DFT results

r²SCAN predicts that Ca3B2N4 (Pnnm) has an electron density of states mass of 0.45 m_e, an effective density of conduction states at 300 K of 7.7e+18 per cm³, a distance to the next conduction band of 0.80 eV, a hole mass of 1.1 m_e, a hole density of states mass of 1.1 m_e and an effective density of valence states at 300 K of 3.1e+19 per cm³.